Simulation summary

When Pb on Hf's site in monoclinic HfO2 (P21/c) (charge 0, atom: O with 3 Hf at 2.17 to 2.23 Å and 1 Pb at 2.18 Å, 2.2 Å from the defect) is calculated with r²SCAN ΔSCF (remark: such values missed their lab check), the core-level O 1s binding-energy shift (relative to the same site in the perfect crystal) is 0.01 eV, the core-level O 1s binding-energy shift (relative to the mean over O's sites in the perfect crystal) is 0.25 eV, the initial-state part of the O 1s shift (relative to the same site in the perfect crystal) is 0.32 eV and the final-state (screening) part of the O 1s shift (relative to the same site in the perfect crystal) is -0.31 eV.
We ran HSE06 ΔSCF on r²SCAN geometries on an O atom (neighbours In at 2.06 Å (which has 5 O), In at 2.10 Å (5 O), In at 2.18 Å (5 O)) in In-Zn-O in the amorphous phase (In:Zn at. ratio 5:1) (undefected host, quenched structure no. 2) (remark: not checked against measurements; a learned potential made the glass) and found that its core-level O 1s binding-energy shift (relative to its element's mean in the defect-free film) is -0.22 eV.
When an O atom (of a hydroxyl; neighbours Zn at 2.02 Å (which has 3 O), Zn at 2.14 Å (5 O), In at 2.37 Å (6 O); H at 0.966 Å; 0.97 Å from the defect) at interstitial H (charge -1; as a hydroxyl; nearest metals Zn at 2.5 Å, Ga at 2.7 Å, Zn at 2.7 Å, In at 2.8 Å and Zn at 2.8 Å) in amorphous InGaZnO4 is calculated with HSE06 ΔSCF on r²SCAN geometries (remark: a learned potential made the glass; metals trap two of the electrons, and in HSE06 such forms are almost never as stable as charge +1; includes a lasting rearrangement of the glass; without the cell's charged background, about 0.2 eV higher per unit of positive charge), the core-level O 1s binding-energy shift (relative to its element's mean in the defect-free film) is 0.99 eV.
When an O atom (bonded to H and C, and to Si of the surface; donating an H bond to O) of intact adsorbed hexafluoroacetylacetone (enol) on clean (010) face of orthorhombic NiSi (Pnma, shortest axis b) (surface concentration Γ = 0.89 nm⁻²) is calculated with RPBE ΔSCF on r²SCAN+rVV10 geometries (remark: not checked against measurements; the thin slab distorts; the surface is metastable, as it has a lower form), the core-level O 1s binding-energy shift (relative to O bonded to H and C in gaseous Hhfac, after adding the adsorbate-free surface's work function) is -2.06 eV.
We ran HSE06 ΔSCF on r²SCAN geometries on an O atom (neighbours Ga at 1.82 Å (which has 4 O), Ga at 1.83 Å (4 O), Ga at 2.19 Å (5 O); 2.4 Å from the defect) at interstitial H (charge -1; as H on metal; nearest metals Ga at 1.6 Å, Ga at 2.2 Å, Ga at 3.0 Å, Zn at 3.1 Å and Zn at 3.3 Å) in Ga-Zn-O in the amorphous phase (Ga:Zn at. ratio 1:1) (remark: not checked against measurements; a learned potential made the glass; usually not the lowest form at this charge; without the cell's charged background, about 0.2 eV higher per unit of positive charge) and found that its core-level O 1s binding-energy shift (relative to its element's mean in the defect-free film) is -0.20 eV.
We ran LAK ΔSCF on r²SCAN geometries on an O atom (of a hydroxyl; neighbours Ga at 2.05 Å (which has 5 O), Ga at 2.09 Å (6 O), In at 2.38 Å (5 O); H at 0.969 Å; 0.97 Å from the defect) at interstitial H (charge -1; as a hydroxyl; nearest metals Ga at 2.3 Å, Ga at 2.4 Å, Ga at 2.5 Å, In at 2.5 Å and In at 2.8 Å) in amorphous In-Ga-Zn-O (In:Ga:Zn = 2:3:1) (remark: a learned potential made the glass; it may ionize in a larger cell; metals trap two of the electrons, and in HSE06 such forms are almost never as stable as charge +1; without the cell's charged background, about 0.2 eV higher per unit of positive charge) and found that its core-level O 1s binding-energy shift (relative to its element's mean in the defect-free film) is 0.58 eV.
We ran HSE06 ΔSCF on r²SCAN geometries on an O atom (neighbours Ga at 1.90 Å (which has 5 O), Zn at 1.91 Å (5 O), In at 2.08 Å (5 O); 2.57 Å from the defect) at an O vacancy (charge +2; the missing O was bonded to 3 In and 1 Zn; nearest metals In at 2.4 Å, In at 2.5 Å, In at 2.6 Å, Zn at 2.8 Å and In at 3.5 Å) in amorphous In-Ga-Zn-O (In:Ga:Zn = 3:1:2) (remark: not checked against measurements; a learned potential made the glass; without the cell's charged background, about 0.2 eV higher per unit of positive charge) and found that its core-level O 1s binding-energy shift (relative to its element's mean in the defect-free film) is 0.03 eV.
When an O atom (neighbours Zn at 1.95 Å (which has 4 O), In at 2.02 Å (5 O), In at 2.04 Å (4 O); 2.39 Å from the defect) at an O vacancy (charge +2; the missing O was bonded to 3 In and 1 Zn; nearest metals In at 2.3 Å, Zn at 2.5 Å, In at 2.7 Å, In at 3.2 Å and In at 3.3 Å) in amorphous In-Zn oxide (In:Zn = 1:2) is calculated with HSE06 ΔSCF on r²SCAN geometries (remark: not checked against measurements; a learned potential made the glass; without the cell's charged background, about 0.2 eV higher per unit of positive charge), the core-level O 1s binding-energy shift (relative to its element's mean in the defect-free film) is 0.28 eV.